LiVSi2O6 pyroxene by r²SCAN+U -> largest spin moment within a sphere 1.50 μB